First-principles data

crystal; space group; theory; N(E) within ~0.2 eV of EF [states/eV per atom]
HfN; P63/mmc; DFT-PBEsol; 0.256